Computed values

compound	symmetry	theory	surface energy [J/m2]
Ni₁₂Si(321) surface	Im3̄	r²SCAN	2.24